Simulation summary

orthorhombic Y12Fe5Pb [#71] (temperature: 300) was studied in DFT (r2SCAN) (remark: without scattering by electrons or spins; metallic, and in good metals electrons carry most of the heat; the lattice part leaves out scattering by electrons, so may be too high), where its lattice thermal conductivity in its best direction at 300 K by the Boltzmann equation in r2SCAN equals 2.36 W/(m K), its mean lattice thermal conductivity with one isotope of each element at 300 K by the Boltzmann equation in r2SCAN equals 2.18 W/(m K), its lattice thermal conductivity along a at 300 K by the Boltzmann equation in r2SCAN equals 2.36 W/(m K), its lattice thermal conductivity along b at 300 K by the Boltzmann equation in r2SCAN equals 1.95 W/(m K) and its lattice thermal conductivity along c at 300 K by the Boltzmann equation in r2SCAN equals 2.23 W/(m K). cubic NaCuTe [#216] (temperature: 300) was studied in r²SCAN+rVV10, where its lattice thermal conductivity in its best direction at 300 K by the Boltzmann equation in r2SCAN equals 0.86 W/(m K), its mean lattice thermal conductivity with one isotope of each element at 300 K by the Boltzmann equation in r2SCAN equals 0.87 W/(m K), its share of the heat-carrying phonons' scattering that is by four-phonon collisions at 300 K by the Boltzmann equation in r2SCAN equals 21.0 %, its free path beyond which half of the heat is carried at 300 K by the Boltzmann equation in r2SCAN equals 8.2 nm, its lattice thermal conductivity along a at 300 K by the Boltzmann equation in r2SCAN equals 0.86 W/(m K) and its lattice thermal conductivity along b at 300 K by the Boltzmann equation in r2SCAN equals 0.86 W/(m K). Within DFT (r2SCAN), cubic W4Fe4Si3As [#215] (temperature: 300) (remark: without scattering by electrons; metallic, and in good metals electrons carry most of the heat; the lattice part leaves out scattering by electrons, so may be too high) is found to have a lattice thermal conductivity in its best direction at 300 K by the Boltzmann equation in r2SCAN of 29.05 W/(m K), a mean lattice thermal conductivity with one isotope of each element at 300 K by the Boltzmann equation in r2SCAN of 29.49 W/(m K), a lattice thermal conductivity along a at 300 K by the Boltzmann equation in r2SCAN of 29.05 W/(m K), a lattice thermal conductivity along b at 300 K by the Boltzmann equation in r2SCAN of 29.05 W/(m K) and a lattice thermal conductivity along c at 300 K by the Boltzmann equation in r2SCAN of 29.05 W/(m K). cubic V2TcCo3Si2 [#224] (temperature: 300) was studied in DFT (r2SCAN) (remark: without scattering by electrons or spins; metallic, and in good metals electrons carry most of the heat; the lattice part leaves out scattering by electrons, so may be too high), where its lattice thermal conductivity in its best direction at 300 K by the Boltzmann equation in r2SCAN equals 17.67 W/(m K), its mean lattice thermal conductivity with one isotope of each element at 300 K by the Boltzmann equation in r2SCAN equals 17.73 W/(m K), its lattice thermal conductivity along a at 300 K by the Boltzmann equation in r2SCAN equals 17.67 W/(m K), its lattice thermal conductivity along b at 300 K by the Boltzmann equation in r2SCAN equals 17.67 W/(m K) and its lattice thermal conductivity along c at 300 K by the Boltzmann equation in r2SCAN equals 17.67 W/(m K).